Q: What does r²SCAN+D3(BJ) give for CdCl2-type CdBr2 (space group R-3m) (+4.5% uniaxial strain along [11-20]) (remark: doubtful)?
A: The reciprocal of the direction-averaged inverse hole effective mass is 1.290 mₑ.

Task: estimate the LDA result for NaHgF2 (space group R-3m).
Answer: computed energy band gap 0.00 eV

Task: estimate the GGA-PBEsol result for Cr3Si-type trimolybdenum silicide.
Answer: N(E) within ~0.2 eV of EF 0.490 states/eV per atom

Task: estimate the GGA-PBEsol result for InAlPAs (space group P3m1, No. 156) (under biaxial strain of +0.75% in the (0001) plane).
Answer: polycrystalline transverse sound velocity 2.842 km s⁻¹ and θD^el 325.3 K